DFT results

crystal	symmetry	method	calculated band gap [eV]
trigonal RbCaSbCl₆	No. 149	HSE06	4.47
orthorhombic CuAsS	No. 60	SOGGA11-X	2.62